1. strontium aluminosilicate (SrAl2Si2O8) [P-3c1, trigonal], valence-band holes: r2SCAN with spin–orbit coupling thermopower S with 1e+18 carriers/cm³ at 900 K 807 μV/K, thermopower S with 1e+19 carriers/cm³ at 900 K 609 μV/K, thermopower S with 1e+20 carriers/cm³ at 900 K 410 μV/K, thermopower S with 1e+21 carriers/cm³ at 900 K 214 μV/K
2. BaGeTeO6 [P-31c], holes: HSE06 with spin–orbit coupling thermopower S with 1e+18 carriers/cm³ at 900 K 869 μV/K, thermopower S with 1e+19 carriers/cm³ at 900 K 671 μV/K, thermopower S with 1e+20 carriers/cm³ at 900 K 473 μV/K, thermopower S with 1e+21 carriers/cm³ at 900 K 275 μV/K